First-principles data

formula, space group, system, measured, method, remark, electron affinity [eV]
AgZnGaTe3 (010) surface, Cm, 8.7-Å-thick slab, -, mTASK, -, 2.95
PbTe, P63/mmc, "(11-20) surface, 13.5 Å film", "PbTe (cubic, Fm-3m): electron affinity = 4.6 eV (298 K)", r²SCAN, -, 3.78
Sr3AsSb (100) surface, Pmmn, 9.5-Å-thick slab, -, HSE, -, 2.48
strontium metavanadate (110) surface, C2/m, 10.0-Å-thick slab, -, HSE, "doubtful: the cells may differ in a second way, such as a distortion that only some of them made, so their differences needn't come from the stated change", 3.30
hafnium(IV) oxide, -, "(110)-oriented slab, thickness of about 11 Å, with substitution of the outermost O by S", -, HSE12+SOC, doubtful, 3.47
CdZnSSe (010) surface, Pm, 18.1-Å-thick slab, -, r²SCAN, -, 4.06
Sn4PtS8Se2, Cm, "two-dimensional (2D) nanosheet, thickness 1 layer", -, HSE06+D3(BJ), -, 4.67
CaBiO3, P21/c, "(010) surface, 6.0 Å film", -, HSE, -, 3.98
InGaTe2, I4/mcm, "(101) surface, 10.4 Å film", -, HSE, -, 4.13
LiYPo2 (11-20) surface, R-3m, 13.1-Å-thick slab, -, GGA-PBEsol, -, 3.70
ScHfTaO6, P42nm, "(100) surface, 7.2 Å film", -, HSE, -, 3.66
HRhS2, Pmn21, "two-dimensional (2D) nanosheet, 2-layer-thick film", -, r2SCAN+D3(BJ), -, 4.90